DFT results

We ran r2SCAN on BaMg3S4 [P63/mmc] (on the lattice of BaMg3Se4) and found that its average nearest-neighbor distance is 2.831 angstrom and its mean first-shell distance at the S site is 2.790 angstrom.
When SeTi2 [P63/mmc] (-3.6% biaxial strain in the (0001) plane, other dimensions held) is calculated with r2SCAN, the average nearest-neighbor distance is 2.550 angstrom, the minimum first-shell distance around Ti is 2.550 angstrom and the distance from Ti to its farthest first-shell neighbor is 2.767 angstrom.